triclinic KSbSe2 (P-1) | r2SCAN+D4 | lattice constant a 6.470 Å | lattice constant b 6.472 Å | lattice constant c 12.454 Å | cell angle α 99.16 degrees | cell angle β 99.04 degrees | cell angle γ 103.27 degrees
trigonal As2Mn2Sr (P-3m1) | AM05 (remark: in its own antiferromagnetic order) | net moment 0.00 μB/atom